ordered W₀.₇₅Mo₀.₂₅Se₂ (space group P6̄m2, hexagonal), holes in the valence band / r2SCAN with spin–orbit coupling (remark: The undoped crystal's own electrons and holes change the coefficient by 10 μV/K or more up to 10¹⁸ per cm³ at 900 K, and the second set's often at heavier doping and lower temperature too. Those values hang on the gap, and on giving electrons and holes the same relaxation time. r2SCAN usually makes a gap too narrow. HSE06 gives these bands a gap of 1.31 eV) / 600 K Seebeck coefficient when doped to 1e+18 carriers per cubic centimeter 607 uV/K / 600 K Seebeck coefficient when doped to 1e+19 carriers per cubic centimeter 411 uV/K / 600 K Seebeck coefficient when doped to 1e+20 carriers per cubic centimeter 226 uV/K / 600 K Seebeck coefficient when doped to 1e+21 carriers per cubic centimeter 70 uV/K
anti-K2NiF4-type Ba₄Sb₂O, n-type conduction / r2SCAN with spin–orbit coupling (remark: The undoped crystal's own electrons and holes change the coefficient by 10 μV/K or more up to 10¹⁸ per cm³ at 900 K, and the second set's often at heavier doping and lower temperature too. Those values hang on the gap, and on giving electrons and holes the same relaxation time. r2SCAN usually makes a gap too narrow. HSE06 gives these bands a gap of 0.95 eV) / 600 K Seebeck coefficient when doped to 1e+18 carriers per cubic centimeter -427 uV/K / 600 K Seebeck coefficient when doped to 1e+19 carriers per cubic centimeter -236 uV/K / 600 K Seebeck coefficient when doped to 1e+20 carriers per cubic centimeter -88 uV/K
Ba₃Zn₅In₂O₁₁ (space group F4̄3m, cubic), holes in the valence band / r2SCAN with spin–orbit coupling (remark: The holes are so heavy that they may hop rather than move in bands, which the calculation assumes) / 600 K Seebeck coefficient when doped to 1e+18 carriers per cubic centimeter 805 uV/K / 600 K Seebeck coefficient when doped to 1e+19 carriers per cubic centimeter 607 uV/K / 600 K Seebeck coefficient when doped to 1e+20 carriers per cubic centimeter 408 uV/K / 600 K Seebeck coefficient when doped to 1e+21 carriers per cubic centimeter 208 uV/K
Sr3MoO6 (space group P21/c), electrons / r2SCAN with spin–orbit coupling / 600 K Seebeck coefficient when doped to 1e+18 carriers per cubic centimeter -695 uV/K / 600 K Seebeck coefficient when doped to 1e+19 carriers per cubic centimeter -497 uV/K / 600 K Seebeck coefficient when doped to 1e+20 carriers per cubic centimeter -305 uV/K / 600 K Seebeck coefficient when doped to 1e+21 carriers per cubic centimeter -138 uV/K
CaYCuS₃ (space group Cmcm, orthorhombic), n-type conduction / HSE06 with spin–orbit coupling / 600 K Seebeck coefficient when doped to 1e+18 carriers per cubic centimeter -547 uV/K / 600 K Seebeck coefficient when doped to 1e+19 carriers per cubic centimeter -350 uV/K / 600 K Seebeck coefficient when doped to 1e+20 carriers per cubic centimeter -165 uV/K / 600 K Seebeck coefficient when doped to 1e+21 carriers per cubic centimeter -47 uV/K
Ruddlesden-Popper SrSm₂Al₂O₇, n-type conduction / HSE06 / 600 K Seebeck coefficient when doped to 1e+18 carriers per cubic centimeter -515 uV/K / 600 K Seebeck coefficient when doped to 1e+19 carriers per cubic centimeter -319 uV/K / 600 K Seebeck coefficient when doped to 1e+20 carriers per cubic centimeter -141 uV/K / 600 K Seebeck coefficient when doped to 1e+21 carriers per cubic centimeter -37 uV/K
Na₄TiO₄ (space group P1̄, triclinic), holes in the valence band / HSE06 with spin–orbit coupling (remark: The holes are so heavy that they may hop rather than move in bands, which the calculation assumes) / 600 K Seebeck coefficient when doped to 1e+18 carriers per cubic centimeter 879 uV/K / 600 K Seebeck coefficient when doped to 1e+19 carriers per cubic centimeter 681 uV/K / 600 K Seebeck coefficient when doped to 1e+20 carriers per cubic centimeter 483 uV/K / 600 K Seebeck coefficient when doped to 1e+21 carriers per cubic centimeter 286 uV/K
Ag₃P₁₁ (space group Cm, monoclinic), n-type conduction / r2SCAN with spin–orbit coupling (remark: The undoped crystal's own electrons and holes change the coefficient by 10 μV/K or more up to 10¹⁸ per cm³ at 900 K, and the second set's often at heavier doping and lower temperature too. Those values hang on the gap, and on giving electrons and holes the same relaxation time. r2SCAN usually makes a gap too narrow. HSE06 gives these bands a gap of 1.44 eV) / 600 K Seebeck coefficient when doped to 1e+18 carriers per cubic centimeter -654 uV/K / 600 K Seebeck coefficient when doped to 1e+19 carriers per cubic centimeter -456 uV/K / 600 K Seebeck coefficient when doped to 1e+20 carriers per cubic centimeter -262 uV/K / 600 K Seebeck coefficient when doped to 1e+21 carriers per cubic centimeter -92 uV/K